Calculated properties

compound & symmetry & theory & result \\
\hline
NaBa2Ta3O9 & P-3m1 & r2SCAN+rVV10 & ΔHf -3.13 eV per atom \\
Ag2MgSiTe4 & I-4 & r2SCAN+rVV10 & static dielectric constant for point-charge screening 9.7 \\